optB88-vdW//rev-vdW-DF2 run on Al–C2H5 bond cleavage in adsorbed Al(C2H5), giving Al* + C2H5*, on Al/Ru-terminated RuAl(110) (remark: this method puts whole depositions too far uphill) finished: ΔE of reaction with adsorbates at infinite separation = 0.29 eV
optB88-vdW//rev-vdW-DF2 run on bond scission of adsorbed CH2OH that gives CHOH* and H* on rhodium (100) (remark: not checked against measurements) finished: ΔE of reaction with adsorbates at infinite separation = -0.32 eV
rev-vdW-DF2 run on the reaction CH3CNCH3* → CH3NCCH2* + H* on Al/Cu-terminated η2-CuAl(001) (axes b < c < a) (remark: not checked against measurements) finished: ΔE of reaction with adsorbates at infinite separation = 0.12 eV
RPBE//rev-vdW-DF2 run on the reaction CF2O* → CFO* + F* on Pt(111) (remark: not checked against measurements) finished: ΔE of reaction with adsorbates at infinite separation = 0.29 eV
r²SCAN on r²SCAN+rVV10 geometries run on amorphous HfO2, reaction Hf-O + H2S → Hf-SH + H-O of one molecule with one Hf-O bond, lowest found in a search over such bonds (remark: the same calculation in r2SCAN+rVV10 missed its lab check on reaction energies; a learned potential made the glass; the search is unsure in glasses with a metal; the attacked bond doesn't fully break) finished: overall reaction energy from the free gas molecule and guest-free glass to the product (negative if downhill) = 0.53 eV
RPBE//rev-vdW-DF2 run on surface reaction cyclo[C(CH3)(SiH3)CHCHCHCH]* -> cyclo[C(CH3)(SiH2)CHCHCHCH]* + H* on Si-terminated ZrSi2(021) (cell setting with c < a < b) (remark: not checked against measurements) finished: ΔE of reaction with adsorbates at infinite separation = -0.94 eV
r²SCAN+rVV10 run on unpassivated Cu(110) surface, reaction SiH2Cl2 → SiH2Cl* + Cl* (dissociative adsorption), 1.08 nm² slab cell (remark: not checked against measurements; other bonds change too) finished: reaction energy relative to the separated reactants = -2.44 eV
optB88-vdW//rev-vdW-DF2 run on the reaction HfH(NH2)Cl* → HfHCl* + NH2* on Hf/N-terminated HfN(100) (remark: this method puts whole depositions too far uphill) finished: ΔE of reaction with adsorbates at infinite separation = 0.75 eV